Q: What does PBEsol give for YGaN2 (P3m1)?
A: The softest optical mode frequency at q = 0 (negative if unstable) is 50.26 cm-1, the ε<sub>∞</sub> (isotropic average) is 6.998 and the static refractive index n(0) averaged over directions is 2.645.